Simulation summary

HSE06 hybrid DFT gives C on Ga's site with added H near the interface of Si3N4 on the polar faces of GaN (interface 1 (Si3N4 on Ga-polar GaN(0001)), 3.7 Å into the GaN) (remark: one site in one model; a metastable level; the passivant doesn't stay bonded at the defect; this method missed its lab check) an E(+2/+1) − EV, with EV of GaN of 2.20 eV and an E(+1/0) − EV, with EV of GaN of 1.82 eV.
r2SCAN meta-GGA predicts that Al2O3/GaN(0001) with N_O near the interface (amorphous Al2O3 on GaN(0001) (Ga face), interface no. 1, 2.7 Å from the interface into the Al2O3, site with 3 Al nearest neighbours) (remark: one site in one model; one charge is only metastable; the glass itself may hold the carrier; includes a wider rearrangement of the stack; not converged with the cell's size; the same calculation in HSE06 missed its lab check) has an E(+1/0) − EV, with EV of GaN of -0.51 eV.
TASK predicts that a V_O–H complex near the SiO2/polar GaN interface (amorphous SiO2 on GaN(0001) (Ga face), interface no. 1, 2.5 Å from the interface into the SiO2) (remark: one site in one model; the passivant doesn't stay bonded at the defect; the same calculation in HSE06 missed its lab check) has an E(+1/-1) − EV, with EV of GaN of 1.88 eV.
HSE06 hybrid DFT gives an N vacancy near the interface of pseudomorphic Al0.5Ga0.5N on GaN(0001) (3.6 Å into the GaN from interface 2, the N face, (000-1), of GaN against Al0.5Ga0.5N, at a site bonded to 4 Ga) (remark: one site in one model; a metastable level; this method missed its lab check) an E(+3/+2) − EV, with EV of GaN of 0.55 eV, a distance below the GaN CBM of the Fermi level at which charge states +3 and +2 have equal formation energy of 2.67 eV, an E(+3/+2) − EV, with EV of Al0.5Ga0.5N of 0.82 eV, a distance below the Al0.5Ga0.5N CBM of the Fermi level at which charge states +3 and +2 have equal formation energy of 3.33 eV, an E(+2/+1) − EV, with EV of GaN of 0.43 eV and a distance below the GaN CBM of the Fermi level at which charge states +2 and +1 have equal formation energy of 2.78 eV.
HISS gives a Ga vacancy near the interface of an Al2SiO5 layer on a GaN(0001) substrate (6.1 Å into GaN from interface 1, Ga-polarity (0001) face of GaN touching Al2SiO5, 4 bonds to N) (remark: one site in one model; a metastable level in HSE06; a broken-symmetry spin state; the same calculation in HSE06 missed its lab check) an E(+1/0) − EV, with EV of GaN of 1.21 eV.